amorphous InGaZnO₄ quenched at 270 K/ps, In atom (bonded to 6 O; 2.91 Å from the defect) at interstitial H (charge +1; as a hydroxyl; nearest metals Zn at 2.4 Å, In at 2.6 Å, Ga at 2.6 Å, In at 2.8 Å and In at 2.9 Å) / HSE06 on r2SCAN geometries (remark: such values missed their lab check, which had only other elements; a learned potential made the glass) / ¹¹⁵In NMR quadrupolar coupling parameter C_Q: -173 MHz